Computed values

| Formula | Space group | Case | Functional | Remark | Result |
|---|---|---|---|---|---|
| monoclinic MoSn$_4$S$_{10}$ | #12 | sheet, number of layers: 1 | DFT-HSE06 | doubtful | CBM depth below vacuum 6.28 eV |
| (11$\bar{2}$0)-oriented hexagonal MoN$_2$ surface | #187 | 11.5 Å slab | DFT-r2SCAN | - | mean nearest-neighbor separation 1.596 angstrom; slab thickness d between the centres of the outermost atoms 10.12 angstrom; shortest interatomic contact 1.314 angstrom |
| (010)-oriented orthorhombic Sr$_3$Cu$_2$O$_5$ surface | #71 | 3.9 Å slab | DFT-HSE06 | - | calculated direct band gap 0.629 eV |
| Mg6In8Ga | R-3 | neutral In interstitial, 30-atom cell | DFT-r2SCAN | - | DOS within ~0.4 eV of E$_F$ 0.375 states/eV per atom |
| NbSnS2Se2 | P-3m1 | Bi substituting for Sn, 1 in 4 | optB88-vdW | - | DOS within ~0.4 eV of E$_F$ 0.387 states/eV per atom |
| orthorhombic Pd$_3$Ag$_{13}$ | #38 | Zn$_{\mathrm{Pd}}$ defect (next to 11 Ag and 1 Pd), 1 of 6 replaced | vdW-DF3-opt1 | doubtful: it includes the strain energy of another functional's geometry | substitutional energy 0.09 eV |
| tetragonal MoRu$_4$Al$_3$ | #123 | neutral V$_{\mathrm{Ru}}$ defect, calculated in a cell of 32 atoms | OFR2 | - | DOS within ~0.4 eV of E$_F$ 0.446 states/eV per atom |
| (100)-oriented tetragonal ordered Zr$_{0.5}$Ti$_{0.5}$O$_2$ surface | #113 | 9.4 Å slab | rigid-ion Morse (force field) | - | surface energy σ 2.12 J m⁻² |